Computed values

LAK on r2SCAN geometries gives a Ga atom (bonded to 4 O; to 5 O without the defect; 2.27 Å from the defect) at an O vacancy (charge +2; the missing O was bonded to 3 Ga; nearest metals Ga at 1.8 Å, Ga at 2.0 Å, Ga at 2.3 Å, Ga at 2.5 Å and Ga at 3.2 Å) in amorphous In-Ga oxide (In:Ga = 1:5) (remark: such values missed their lab check; a learned potential made the glass; includes a lasting rearrangement of the glass) a quadrupole coupling C_Q of ⁷¹Ga of 12.3 MHz.
LC-ωPBE-D3(BJ)/SMD//B3LYP-D4 predicts that the wet-chemical step in which aqueous OH⁻ breaks the Si-Cl bond on post-halogen-etch silicon (modeled as the cluster Si(SiH3)3-Cl) (direct path (no adduct), 1 extra explicit water, 1 M etchant) (remark: this method missed its lab check; with so few waters the separated reactants lie too high, so the etchant seems too reactive) has a Gibbs energy of the reactant complex relative to the separated reactants (25 °C) of 31.9 kJ/mol and a Gibbs energy of the product complex relative to the separated reactants (25 °C) of -97.3 kJ/mol.
ωB97M-V//ωB97X-D3(BJ) gives the gas-phase protolysis Ni(CH2CHCH2)Cp + HN(CH3)2 → Ni(N(CH3)2)Cp + CH3CHCH2 (remark: this method missed its lab check on activation energies) an activation enthalpy at 298 K (from separated reactants, singlet path) of 73.1 kJ/mol.
PBEsol gives cleavage fracture on a (100) plane decorated with P_Fe substitutional defects in Fe (iron) (Im-3m, no. 229) (P areal density 3.22 nm⁻², i.e. 1 per 4 in-plane primitive cells, uncharged cell, interlayer spacing 1.39 Å at the cut) (remark: this method missed its lab check) a change in the relaxed work of separation per P atom (its segregation energy from the crystal to the new surface, negative if it embrittles) of -1.13 eV and a relative change in the relaxed work of separation (from the pure crystal's) of -9.4 %.
HISS gives a Cd-on-Zr substitution in monoclinic zirconia (overall spin moment 1 μB when the defect charge is -1, 0 μB when it is -2) (remark: one charge is never the lowest (negative U); such values missed their lab check) a relaxation energy (charge -1, from the geometry of charge -2) of 1.24 eV, a Huang Rhys factor (charge -1, from the geometry of charge -2) of 31, an effective phonon energy (charge -1, along the -1/-2 configuration coordinate) of 34 meV, a relaxation energy (charge -2, from the geometry of charge -1) of 1.46 eV, a Huang Rhys factor (charge -2, from the geometry of charge -1) of 35 and an effective phonon energy (charge -2, along the -1/-2 configuration coordinate) of 37 meV.
DLPNO-CCSD(T)/CBS//B3LYP-D4 plus ωB97M-V/SMD solvation gives the SiF2–NH linkage (Si–N) in the cyclic silicon nitride cluster SiF2NH(SiH2NH) cleaved by water in aqueous solution (associative mechanism, in pure water, 3 extra water molecules treated explicitly) (remark: this method missed its lab check) a Gibbs energy of the reactant complex relative to the separated reactants (25 °C) of 26.2 kJ/mol, a Gibbs energy of the first transition state relative to the separated reactants (Si-O forms, 25 °C) of 31.0 kJ/mol, a Gibbs energy of the first intermediate relative to the separated reactants (adduct, 25 °C) of 29.2 kJ/mol, a Gibbs energy of the second transition state relative to the separated reactants (3 H transfers, 25 °C) of 36.1 kJ/mol, a Gibbs energy of the second intermediate relative to the separated reactants (adduct, 25 °C) of -68.0 kJ/mol and a Gibbs energy of the third transition state relative to the separated reactants (Si-N breaks, 25 °C) of -66.8 kJ/mol.
r2SCAN on r2SCAN+rVV10 geometries gives the reaction Ti-O + CH3OH → Ti-OCH3 + H-O of one molecule with one Ti-O bond in TiO2 in the amorphous state (single typical site: bond length 1.97 Å, Ti under attack with 6 O neighbors, departing O with 3 Ti neighbors and angles to the bond of 102° and 145°) (remark: not checked against measurements; a learned potential made the glass; other bonds change too; the search is unsure in glasses with a metal) an energy of the molecule beside the bond before it reacts (relative to the free gas and the empty glass) of 2.08 eV.
RPBE//rev-vdW-DF2 gives the Ti(C6H6)2* → Ti(C6H6)* + C6H6* step on Si-terminated C54 TiSi2(111) at an H pre-coverage of 13.2 nm⁻² (surface cell area 1.82 nm²) (remark: the surface itself rearranges; the layer rearranges into a lower form than its reference; the layer has a lower arrangement that the search missed; counts from the reactant's rearranged layer; the search may have missed a lower arrangement of the layer; may include a further rebuilding of the surface; DFT didn't follow the whole path; the saddle is mainly another motion than the bond's breaking; the reactant is unbound in this method, so this means little) an activation barrier from the adsorbed reactant of 1.20 eV.
r2SCAN+rVV10 predicts that 1L MgCl2 sliding on 1L PtSe2 in parallel orientation from AbC-AbC to AbC-BcA stacking (stacking written from the bottom layer up, anion sites capitalized, lattice mismatch fully accommodated by strain) (remark: not checked against measurements) has a sliding barrier (out of AbC BcA stacking) of 13.64 meV per unit cell, a sliding barrier per area (out of AbC BcA stacking) of 1.175 meV/Å², a sliding barrier (out of AbC AbC stacking) of 9.87 meV per unit cell and a peak interlayer shear stress (out of AbC BcA stacking) of 264 MPa.
harmonic transition-state theory on optB88-vdW//rev-vdW-DF2 predicts that dissociation of adsorbed SiH3CH3 into SiH2CH3* and H* on Si-terminated MoSi2(112) (tetragonal phase) bearing 4.0 N(CH3)2 per nm² (surface cell area 1.24 nm²) (remark: the same calculation in rev-vdW-DF2 missed its lab check on clean surfaces' barriers; the barrier may be too high, as the path starts above the reactants' lowest state; the saddle has no imaginary mode on a rigid slab; the barrier may be too low, as DFT didn't follow the whole path) has a log10 of the forward rate constant in s⁻¹ (200 °C) of -0.7, a log10 of the forward rate constant in s⁻¹ (300 °C) of 1.3, a log10 of the forward rate constant in s⁻¹ (400 °C) of 2.7, a log10 of the backward rate constant in s⁻¹ (300 °C, per site at unit coverages) of 0.0 and a log10 of the reaction probability per collision from the gas (300 °C, if the layer doesn't block it) of -10.6.
LDA on r2SCAN+rVV10 geometries predicts that a free-standing (111) film of 6 cation layers cut from polar orthorhombic (Pca21) HfO2 (polar axis c, with 1 × (OH⁻ added on the positive face and H⁺ added on the negative face), doped with 1 Ti for Hf per 45 Å² cell, dopants in the outermost cation layer at the polarization's negative face) (remark: not checked against measurements; sensitive to the arrangement of H) has a change on doping in the vacuum-level step (polarization's positive face minus polarization's negative face) of -0.10 eV.
B3LYP-D4/C-PCM with no outer waters gives the [Fe(C2H3O2)2(H2O)4] species in an aqueous medium (octahedral, quintet, ligand bound by 2 carboxyl O; ligand, in any protonation state: acetate) a O-H bond length of the most positive H of 0.971 Å, a zero-point energy of 519.7 kJ/mol and a coordination number of Fe of 6.
detailed balance with unit sticking on rev-vdW-DF2 predicts that AlH2(dmap) adsorbed on Al/Cu-terminated η2-CuAl(001) (axes b < c < a) (dmap: 1-dimethylamino-2-propoxide) (remark: this method missed its lab check on binding energies) has a log10 of the desorption rate constant in s⁻¹ (200 °C) of -8.5, a log10 of the desorption rate constant in s⁻¹ (300 °C) of -3.7 and a log10 of the desorption rate constant in s⁻¹ (400 °C) of -0.4.
r2SCAN+rVV10 gives a bilayer of GaSe-type Ga2SSe (S-Ga-Ga-Se from the bottom) in AbbA CbbC stacking (stacking written from the bottom layer up, anion sites capitalized) (remark: not checked against measurements) a valence band maximum relative to the vacuum above (at 0.17 of the way from Γ to K) of -5.728 eV, a share of the valence band maximum on layer 1 from the bottom of 65 %, a share of the valence band maximum on layer 2 from the bottom of 35 %, a conduction band minimum relative to the vacuum above (at M) of -3.593 eV, a share of the conduction band minimum on layer 1 from the bottom of 10 % and a share of the conduction band minimum on layer 2 from the bottom of 90 %.
LAK on r2SCAN geometries gives InN (space group P63mc) doped with 2.0×10²¹ cm⁻³ C (6.25% of the In sublattice) (neutral dopants in periodic images, cell of undoped host at r2SCAN, Cs, no SOC) (remark: the same calculation in HSE06 missed its lab check; the host is distorted throughout the cell) a calculated change in the band gap on doping (between the host-like band edges) of -0.126 eV.
rev-vdW-DF2 predicts that the reaction CH3OH* → CH3O* + H* on Ir(111) precovered with 1.9 hfac per nm² (1.61 nm² cell, hfac: hexafluoroacetylacetonate) (remark: this method missed its lab check on clean surfaces' barriers; the barrier may be too high, as the path starts above the reactants' lowest state; the clean surface's cell may differ in width) has an energy of the transition state less that on the clean surface, both relative to the gas of 0.12 eV.
rev-vdW-DF2//r2SCAN+rVV10 predicts that the etch step (*N)SiF3 + HF(g) + HF(g) → *NH + HF(g) + SiF4(g) (HF breaking the last Si-N back bond, with a second HF as the proton's relay; once the site has reacted with 2 HF) on a-Si3N4 slab carrying 4.3 F and 4.3 NH per nm² of surface (scission of the 1.68 Å bond at the Si with starting bonds Si-F 1.57, 1.57, 1.58 Å and Si-N 1.68 Å, in-plane cell area 1.16 nm²) (remark: r2SCAN+rVV10 missed its lab check on barriers; a higher saddle may lie on the way; a proton is already shared or passed in the adsorbed state; its edge-sharing tetrahedra may be unusually reactive; one patch of a glass that a learned potential made; one site of one small amorphous model; the reference surface relaxed to a lower form; the surface is metastable, as it has a lower form) has an activation barrier (from the adsorbed state) of 1.43 eV.
r2SCAN on r2SCAN+rVV10 geometries gives an F atom (bonded to 2 Hf of the surface) of reacted NF3 (split into NO (with O from the slab, on O) and 3 × F (on Hf)) on OH-terminated m-HfO2(001) (7.6 bridging OH nm⁻²) (0.95 nm⁻² coverage) (remark: other products may be lower) a Bader charge of F (ground state) of -0.77 e, a Bader charge of F (with the core hole, counting its charge) of -0.02 e and an adsorbate's gain of Bader electrons with the core hole (which overstates the charge transfer) of 0.23.
HSE06 on r2SCAN geometries gives Ni_Si at the perfect screw dislocation in Si (silicon) (Fd-3m, no. 227) (Burgers vector 1/2⟨110⟩, line along ⟨110⟩, core structure: glide set, reconstructed with a double period, one defect per 15.4 Å of line) (remark: the same calculation in r2SCAN missed its lab check) a binding energy to the dislocation (positive if they attract, Fermi level 0.22 eV above the valence band) of 1.72 eV and a binding energy to the dislocation (positive if they attract, Fermi level 0.95 eV above the valence band) of 1.35 eV.
ωB97M-V/SMD//B3LYP-D4 predicts that aqueous-phase scission of the aluminum–nitrogen bond in Al(OH)2(H2O)-NHAl(OH)2(H2O) (a molecular model for AlN) by HCl (with 3 extra waters treated explicitly, 1 mol L⁻¹ preassembled etchant, direct pathway involving no adduct) (remark: this method missed its lab check; the metal has fewer neighbors than in many solids, so may react far more easily than its film; the metal may hold too few waters; ωB97M-V's barriers on metals are below measured ones; forms with a further bridge, which can be much lower, were left out) has a gas-phase electronic part of the Gibbs energy barrier at 25 °C of 38.3 kJ/mol, a continuum solvation part of the Gibbs energy barrier at 25 °C of 34.0 kJ/mol, a zero-point part of the Gibbs energy barrier at 25 °C of -9.8 kJ/mol, a thermal enthalpy part of the Gibbs energy barrier at 25 °C of 0.2 kJ/mol and an entropic (-TΔS) part of the Gibbs energy barrier at 25 °C of -0.7 kJ/mol.
r2SCAN on HSE06 geometries gives a Hg-on-Ti substitution in tetragonal strontium titanate (charge -1, spin 1/2, about C1 symmetry, nucleus: Hg with 6 O at 2.09 to 2.26 Å, part of the defect and with the most spin) (remark: this charge is never the stable one; some of the distortion may be the host's own; the isotropic part lacks core polarization) an isotropic ¹⁹⁹Hg hyperfine coupling a of -1220 MHz and an axial ¹⁹⁹Hg hyperfine coupling b (A∥ = a + 2b) of -152 MHz.
RPBE//rev-vdW-DF2 gives the reaction ScBr3* → ScBr2* + Br* on Sc/Si-terminated ScSi(010) (axes c < a < b) (remark: this method puts whole depositions too far uphill) a reaction energy (each species adsorbed separately) of 0.36 eV.
RPBE gives boundary diffusion of C in fcc Cu along the Σ11 (113)[1-10] symmetric tilt boundary (remark: the same calculation in r2SCAN missed its lab check) a migration barrier of the interstitial C (along [1-10]) of 1.11 eV and a migration barrier of the interstitial C (along [33-2]) of 1.21 eV.
r2SCAN gives an O atom (bonded to 2 In and 3 Zn at 2.06 to 2.49 Å) in amorphous In-Ga-Zn-O (In:Ga:Zn = 3:1:1) (pristine, quenched model 8) (remark: such values missed their lab check; a learned potential made the glass) a quadrupole coupling C_Q of ¹⁷O of -2.18 MHz and a field-gradient asymmetry η of 0.61.
r2SCAN molecular dynamics predicts that the Ga primary knock-on atom (PKA) in GaN (gallium nitride) (P63mc, no. 186) (wurtzite, PKA bonded to 4 N, 192-atom supercell at 0 K, recoil along [-0.52 1 -0.48 0.13], 41° from the nearest bond direction, impact parameter 0.5 Å to the Ga atom 3.2 Å ahead, single trajectory at 46.9 eV recoil energy) has a distance of the struck atom from its site (at 652.46 fs) of 2.71 Å.
HSE06 gives an Ag-on-In substitution in bixbyite indium oxide (charge -1, spin 1/2, on the In site with 6 O at a mean 2.19 Å, about C2 symmetry, nucleus: Ag with 6 O at 2.12 to 2.52 Å, part of the defect and with the most spin) (remark: transition-metal guests' couplings missed their lab check; the orbital term is left out, and may be large) an isotropic ¹⁰⁷Ag hyperfine coupling a of 127 MHz and an axial ¹⁰⁷Ag hyperfine coupling b (A∥ = a + 2b) of 34.6 MHz.
HSE06 on r2SCAN geometries gives an O atom (bonded to 2 In and 1 Ga; to 3 In and 1 Ga without the defect; 2.85 Å from the defect) at an O vacancy holding one H (charge +1; as H on metal; the missing O was bonded to 1 In and 2 Ga; nearest metals Ga at 1.9 Å, Ga at 2.5 Å, In at 2.6 Å, In at 2.9 Å and Ga at 3.6 Å) in non-crystalline In-Ga oxide of metal composition In:Ga = 2:1 (remark: such values missed their lab check; a learned potential made the glass) a quadrupole coupling C_Q of ¹⁷O of 4.90 MHz.
harmonic transition-state theory on r2SCAN+rVV10//rev-vdW-DF2 gives the reaction AlH3(N(CH3)3)* → AlH2(N(CH3)3)* + H* on Al/Rh-terminated RhAl(110) precovered with 11.9 F per nm² (surface cell area 1.01 nm²) (remark: the same calculation in rev-vdW-DF2 missed its lab check on clean surfaces' barriers; the surface itself rearranges; the layer rearranges into a lower form than its reference; an adsorbed state may be short-lived; it may split as it lands; the layer has a lower arrangement that the search missed; the saddle has no imaginary mode on a rigid slab; counts from the reactant's rearranged layer; may include a further rebuilding of the surface; the saddle is mainly another motion than the bond's breaking; may be too fast, as any rise to the separated fragments isn't counted) a log10 of the forward rate constant in s⁻¹ (200 °C) of 9.8, a log10 of the forward rate constant in s⁻¹ (300 °C) of 10.2 and a log10 of the forward rate constant in s⁻¹ (400 °C) of 10.5.
HSE06 predicts that a Sr-on-Ga substitution in monoclinic gallium oxide (charge +2, spin 3/2, on the Ga site with 6 O at a mean 2.00 Å, about Cs symmetry, nucleus: O with 3 Ga at 1.92 to 2.07 Å, 5.18 Å from the atom with the most spin) (remark: a lower, rearranged state exists; a state with opposed spins is lower; the ground state is unsure) has a net p spin on the atom (in its PAW sphere) of 0.370 electrons.
HSE06 gives a regular Ge-Ge bond near the interface of nitrided GeO2 on Ge(001) (1.1 Å into the Ge from interface 2, at a site bonded to 3 Ge + 1 N) (remark: one site in one model; its rebonding leaves an atom further out short of a bond; this method missed its lab check) an isotropic Ge-73 hyperfine coupling of the atom with the most spin (charge state +1) of -367.2 MHz.
r2SCAN gives an O atom (bonded to 4 Zn; 3.49 Å from the defect) at an O vacancy (charge 0; the missing O was bonded to 1 In and 3 Zn; nearest metals Zn at 1.7 Å, In at 1.8 Å, Zn at 2.1 Å, Zn at 2.2 Å and Zn at 3.2 Å) in non-crystalline In-Zn oxide of metal composition In:Zn = 1:5 (remark: such values missed their lab check; a learned potential made the glass; includes a lasting rearrangement of the glass) a quadrupole coupling C_Q of ¹⁷O of 3.06 MHz and a field-gradient asymmetry η of 0.60.
rev-vdW-DF2 gives H transfer to the surface, BHOC(CH3)(CHC(CH3)(O))* → BOC(CH3)(CHC(CH3)(O))* + H*, on Pt(111) (remark: not checked against measurements) a reaction energy (each species adsorbed separately) of -0.62 eV.